First-principles data

Calculations on carbon on oxygen's site with extra hydrogen near the interface of amorphous SiO<sub>2</sub> on amorphous InGaZnO<sub>4</sub>, model 2 (in the amorphous InGaZnO<sub>4</sub>, 3.7 Å away from interface 1) with r2SCAN (remark: one site in one model; a metastable level in HSE06; the glass itself may hold the carrier; includes a wider rearrangement of the stack; the same calculation in HSE06 missed its lab check) yield a Fermi level above the amorphous InGaZnO<sub>4</sub> VBM at which charge states +2 and +1 have equal formation energy of 1.27 eV and a Fermi level above the amorphous InGaZnO<sub>4</sub> VBM at which charge states 0 and -1 have equal formation energy of 0.91 eV.
Calculations on near-interface N_O plus F in an a-Al<sub>2</sub>O<sub>3</sub>/a-InGaZnO<sub>4</sub> stack (in the amorphous InGaZnO<sub>4</sub>, 0.2 Å away from interface 1) with HSE06 (remark: one site in one model; one charge is only metastable; the glass itself may hold the carrier; includes a wider rearrangement of the stack; an unsure charge correction; its depth differs with its charge; this method missed its lab check) yield a Fermi level above the amorphous InGaZnO<sub>4</sub> VBM at which charge states +5 and +4 have equal formation energy of -0.01 eV.